Calculated properties

tetragonal CuGaSe2 (P4/mmm, tetragonal) by PET-OMat-S (machine-learned potential) => formation enthalpy -0.23 eV/atom [measured: CuGaSe2 (I-42d): formation enthalpy -316.6 kJ/mol]
SnReS4 (P-6m2) by r2SCAN meta-GGA => density of states N(E) averaged over approximately E_F ± 0.2 eV 0.344 states/eV per atom
PbGe2S3 (P-3m1) by DFT (PBEsol) => calculated energy gap 0.00 eV
tetragonal TiSiO4 (P-421m, tetragonal) by rigid-ion Morse (force field) => C44 127.5 GPa, Poisson's ratio (Voigt–Reuss–Hill average) 0.274, isotropic aggregate V_P 10.35 km/s, polycrystalline shear wave velocity 5.775 km/s, Θ_D (elastic) 907.5 K
tetragonal Fe5Co4Ni (P4/mmm, tetragonal) by EAM (force field) => C44 123.7 GPa, Poisson's ratio (Voigt–Reuss–Hill average) 0.340, isotropic aggregate V_P 5.558 km/s, polycrystalline shear wave velocity 2.740 km/s, Θ_D (elastic) 406.9 K
monoclinic AgCu2Al3O6 (C2/m, monoclinic) by DFT (PBEsol) => hole effective mass (harmonic mean over directions) 1.418 mₑ
hexagonal Tl (P63/mmc, hexagonal), under biaxial strain of -0.5% in the (0001) plane by r2SCAN meta-GGA (remark: doubtful: the k-mesh, or the interpolation on it, may be too coarse) => lowest zone-centre optic mode frequency (negative when imaginary) 30.41 cm⁻¹
trigonal ordered Sn0.25Si1.25Ge0.5C (P3m1, trigonal) by DFT (PBEsol) => density of states N(E) averaged over approximately E_F ± 0.4 eV 0.210 states/eV per atom
orthorhombic Li2Ta2P3Cl3 (Amm2, orthorhombic) by WC => density of states N(E) averaged over approximately E_F ± 0.2 eV 0.384 states/eV per atom
InSbSeTe2, two-dimensional (2D) nanosheet, under an in-plane biaxial strain of +1.5% by HSE06@PBE => calculated minimum direct band gap 1.387 eV
hcp Ti, uniaxially strained by +2.25% along [0001] by EAM (force field) => elastic strain energy 3.539 meV per atom, σ_uniaxial (tensile > 0) 2.735 GPa
rhombohedral ReIrCu2N6 (R-3, rhombohedral), under 12 GPa by DFT-LDA => mean atomic volume 9.5 Å^3/atom
trigonal HfZrSnS6 (P3m1, trigonal), under biaxial strain of +2.25% in the (0001) plane by HSE06@PBE => calculated energy gap 1.77 eV
PbVO2Se (P4/mmm) by DFT (PBE) => crystal density 7.594 g/cm^3, average nearest-neighbour interatomic distance 2.262 Å, lattice parameter a 3.955 Å, c lattice constant 5.159 Å, average nearest-neighbor distance at the 4-coordinate V site 1.978 Å
monoclinic MgCdZn4O6 (P2/m, monoclinic), (001)-plane biaxial strain: +1.6%, cell clamped out of plane by r2SCAN meta-GGA => average nearest-neighbour interatomic distance 2.157 Å, shortest Mg–neighbor distance in the first coordination shell 2.179 Å, maximum distance from Mg to its first-shell neighbors 2.191 Å
rhombohedral ordered CdSe0.5Te0.5 (R3m, rhombohedral) by r2SCAN meta-GGA => bulk modulus B_0 45 GPa